Q: What does r2SCAN give for a Ni interstitial (Niᵢ) in bixbyite Dy₂O₃ (remark: a lower state may be missing; 4f moments left out)?
A: The local moment on the Ni atom (charge +2, in its PAW sphere) is 1.52 μB and the local moment on the Ni atom (charge +1, in its PAW sphere) is 0.87 μB.